DFT results

Q: What does PBEsol give for In₄AlN₃Sb₂ (space group Imm2)?
A: The atomic volume is 20.5 Å³ per atom.

Q: What does PBE0 give for Cd₂Mg₄S₅Se (space group R3m)?
A: The theoretical band-gap energy is 3.63 eV.

Task: estimate the SCAN+rVV10 result for WO₃ (space group P-42₁m) (ε_biax = +1.5% in the (001) plane, all other strains zero).
Answer: strain-induced change in total energy 5.950 meV atom⁻¹ and average in-plane stress (tensile positive) 5.219 GPa

Task: estimate the HSE06 result for ZnSiN₂ (space group I-42d) (at 3 GPa).
Answer: theoretical Eg^dir 4.781 eV

Q: What does r2SCAN give for Cu2CrAlO4 (space group C2/m)?
A: The isotropic aggregate VS is 3.658 km/s and the Debye characteristic temperature from elastic data is 560.1 K.

Task: estimate the PET-OMat-S (machine-learned potential) result for Ba3SrGe2S8 (space group Pm) (remark: without LO-TO splitting).
Answer: highest Γ-point phonon frequency 389 cm-1

Task: estimate the r2SCAN-L result for Nb₂V₃Al (space group R-3m) (+2.4% isotropic strain within the (11-20) plane).
Answer: theoretical band-gap energy 0.00 eV

Task: estimate the PBEsol result for CsRbOsO₄ (space group I-4).
Answer: formation energy per atom -1.40 eV atom⁻¹

Q: What does PBEsol give for In₂OTe₂ (space group I4₁md)?
A: The theoretical band-gap energy is 0.42 eV.

Q: What does mBEEF give for TiTaC (space group R3m)?
A: The ρλ figure of merit for basal-plane transport is 11.81 10⁻¹⁶ Ω m² and the ρ0λ along c is 7.855 10⁻¹⁶ Ω m².

Q: What does PBEsol give for RbSeO₄ (space group P-1)?
A: The min. optical phonon freq. at Γ (imag. as negative) is 38.89 cm-1.

Task: estimate the PBEsol result for MgNb₂Si₂ (space group P4/mbm).
Answer: atomic volume 15.8 Å³ per atom

Task: estimate the BEEF-vdW result for ordered Mo₀.₅W₀.₅O₃ (space group P-1).
Answer: formation energy per atom -2.06 eV atom⁻¹

Task: estimate the AK13 result for RbPt2Se3 (space group R-3m).
Answer: mean high-frequency relative permittivity 7.368 and orientationally averaged refractive index in the long-wavelength limit 2.714

Q: What does vdW-DF3-opt2 give for Ti₄C (space group I4₁/amd) (remark: doubtful: it includes the strain energy of another functional's geometry)?
A: The formation energy per atom is -0.30 eV atom⁻¹.

Task: estimate the PET-MAD-S 1.6 (machine-learned potential) result for ordered Si₀.₅Ge₀.₅ (space group Amm2) (strained +3% in shear between [100] and [001]).
Answer: min. optical phonon freq. at Γ (imag. as negative) 77.10 cm-1